Calculated properties

Compound  Space group  System  Method  Remark  Result  observed
Nb₅Ba₂O₉  P4/mmm, No. 123  +2.25% biaxial strain in the (100) plane  DFT (LDA)  -  density of states within about 0.4 eV of the Fermi energy 0.219 states/eV per atom  -
Sb2AsTe  C2/m  -  DFT (LDA)  -  density of states within about 0.4 eV of the Fermi energy 0.587 states/eV per atom  -
MoReS2Te2  Cm  +1.2% shear strain between [001] and [010]  rVV10  -  density of states within about 0.4 eV of the Fermi energy 0.304 states/eV per atom; elastic strain energy 0.563 meV atom⁻¹; shear stress component 0.670 GPa  -
Y₄BSeS₂  Cmmm, No. 65  -  N12  -  density of states within about 0.4 eV of the Fermi energy 0.301 states/eV per atom  -
BaOsPtO6  P-31c  -  DFT-PBEsol  doubtful: the average over energy may be far from the value at the Fermi level itself, and can even change the other way  density of states within about 0.4 eV of the Fermi energy 0.442 states/eV per atom  -
MnTa₃O₈  Cm, No. 8  -  DFT-r2SCAN  not the ground state  density of states within about 0.4 eV of the Fermi energy 0.210 states/eV per atom; electron spin polarization in an energy window around E_F -3.13 %; largest local magnetic moment (spin contribution) 4.169 μ_B  -
Zr₅HfC₆  P6/mmm, No. 191  -  TM  -  density of states within about 0.4 eV of the Fermi energy 0.398 states/eV per atom  -
PdMn  P4/mmm, No. 123  +1.5% uniaxial strain along [001], other dimensions held  optB86b-vdW  -  density of states within about 0.4 eV of the Fermi energy 0.542 states/eV per atom; largest local magnetic moment (spin contribution) 3.676 μ_B; elastic strain energy 2.020 meV atom⁻¹; axial stress under uniaxial loading (tensile positive) 3.155 GPa  unstrained PdMn (CuAuI type, P4/mmm): ordered moment 4.4 μB (for Mn, 298 K, neutron diffraction)
Ti2CrCN2  Fmm2  at 12 GPa  r2SCAN+rVV10  -  density of states within about 0.4 eV of the Fermi energy 0.253 states/eV per atom; largest local magnetic moment (spin contribution) 2.205 μ_B  -
Ir₅WTi₃Ta₃  Cmm2, No. 35  at 2.5 GPa  r2SCAN+rVV10+SOC  -  density of states within about 0.4 eV of the Fermi energy 0.603 states/eV per atom  -
CrHf₃Ta₂N₆  C2/m, No. 12  -  DFT-PBEsol  -  density of states within about 0.4 eV of the Fermi energy 0.393 states/eV per atom  -
PtW₃S₆Se₂  P3m1, No. 156  -  HLE17  -  density of states within about 0.4 eV of the Fermi energy 0.405 states/eV per atom  -